Computed values

Calculations on ordered Ga0.25Al0.75As [No. 160] with LDA yield a lattice constant a of 3.987 Å, a lattice constant c of 39.06 Å, a density of 4.173 g/cm³ and a mean distance to the nearest neighbour of 2.439 Å.
With GGA-PBEsol, we obtain for Ca5OS4 [No. 139] a lattice constant a of 3.915 Å, a lattice constant c of 27.23 Å, a density of 2.742 g/cm³ and a mean distance to the nearest neighbour of 2.619 Å.
With r²SCAN, we obtain for ordered Ba0.5Ca0.5TiO3 [No. 123] (-1.6% uniaxial strain along [110]) a lattice constant a of 3.907 Å, a lattice constant c of 7.880 Å, a density of 5.098 g/cm³, a mean distance to the nearest neighbour of 2.100 Å, a shortest distance from Ba to its first shell of neighbours of 2.735 Å and a longest distance from Ba to its first shell of neighbours of 2.852 Å.
With PBE+U, we obtain for SmGdLu2S6 [No. 11] a lattice constant a of 10.98 Å, a lattice constant b of 3.933 Å, a lattice constant c of 11.25 Å and a β of the conventional cell of 108.6 °.
Calculations on TaVO5 [No. 6] with LDA yield a lattice constant a of 3.739 Å, a lattice constant b of 3.604 Å, a lattice constant c of 6.290 Å and a mean distance from the V site to its 6 nearest neighbours of 1.882 Å.
With GGA-PBE, we obtain for Ba3SnTi2O9 [No. 123] a lattice constant a of 4.092 Å, a lattice constant c of 12.23 Å, a density of 6.250 g/cm³, a mean distance to the nearest neighbour of 2.186 Å, a shortest distance from Sn to its first shell of neighbours of 2.046 Å and a longest distance from Sn to its first shell of neighbours of 2.140 Å.
Calculations on Ge7Si [P3m1] with GGA-PBEsol yield a lattice constant a of 3.977 Å, a lattice constant c of 13.05 Å, a density of 4.981 g/cm³ and a mean distance to the nearest neighbour of 2.434 Å.
With GGA-PBEsol, we obtain for Co3NiSi8 [No. 221] (at 8 GPa) a lattice constant a of 5.268 Å, a density of 5.228 g/cm³, a mean distance to the nearest neighbour of 2.278 Å, a shortest distance from Ni to its first shell of neighbours of 2.296 Å, a longest distance from Ni to its first shell of neighbours of 2.296 Å and a change in volume of -3.801 %.
With GGA-PBE, we obtain for D022 titanium trialuminide (-0.8% uniaxial strain along [110]) a lattice constant a of 3.831 Å, a lattice constant c of 8.627 Å, a density of 3.379 g/cm³, a mean distance to the nearest neighbour of 2.698 Å, a shortest distance from Al to its first shell of neighbours of 2.698 Å and a longest distance from Al to its first shell of neighbours of 2.884 Å. When unstrained TiAl3 (DO22, I4/mmm) is measured, a = 3.854, c = 8.584 Å (powder diffraction). When unstrained TiAl3 (I4/mmm) is measured, the density is 3.4 g/cm³.
Calculations on IrCo3 [No. 36] with GGA-PBE yield a lattice constant a of 8.292 Å, a lattice constant b of 5.134 Å, a lattice constant c of 4.494 Å, a density of 12.81 g/cm³, a mean distance to the nearest neighbour of 2.524 Å and a shortest distance from Co to its first shell of neighbours of 2.522 Å.
Calculations on Mo3Sb2 [No. 166] (at 6 GPa) with r²SCAN yield a lattice constant a of 5.709 Å, a lattice constant c of 19.98 Å, a density of 9.387 g/cm³, a mean distance to the nearest neighbour of 2.730 Å, a shortest distance from Mo to its first shell of neighbours of 2.675 Å and a longest distance from Mo to its first shell of neighbours of 2.989 Å.
With r²SCAN, we obtain for ordered Si0.5Ge0.125Sn0.375 [No. 3] (+2% uniaxial strain along [010]) a lattice constant a of 5.830 Å, a lattice constant b of 6.037 Å, a lattice constant c of 5.844 Å, a density of 4.368 g/cm³, a mean distance to the nearest neighbour of 2.494 Å and a shortest distance from Ge to its first shell of neighbours of 2.472 Å.